DFT results

formula & system & method & remark & surface work function prior to functionalisation [eV] \\
\hline
bare Cu(110) substrate & ordered monolayer of the thiol C8H18S (R-SH → RS* + ½ H2, R = octyl), 4.46 molecules per square nanometre, with 2 in the computational cell & optB88-vdW on rev-vdW-DF2 geometries & not checked against measurements; noisy by about 0.05 eV & 4.74 \\
bare Ir(111) substrate & ordered monolayer of the phosphonic acid C18H39O3P (R-PO(OH)2 → RPO3H* + ½ H2, R = octadecyl), 3.93 molecules per square nanometre, with 1 in the computational cell & rev-vdW-DF2 & not checked against measurements & 5.78 \\